Within DFT-PBEsol, ordered Sn0.5Ge0.5 [#216] is found to have a volume of 29 Å³/atom.

lithium platinum osmium oxide (Li2PtOsO6) [#148] was studied in DFT-PBE, where its density of states within about 0.2 eV of the Fermi level equals 0.427 states/eV per atom.

cesium yttrium copper sulfide (CsY2CuS4) [#63] was studied in DFT-PBEsol (remark: without LO-TO splitting), where its top optical phonon equals 327 cm-1.

intermetallic Fe3Mn2Ni7 [#47] was studied in MACE-MPA-0 (machine-learned potential), where its energy of formation equals -0.1 eV/atom.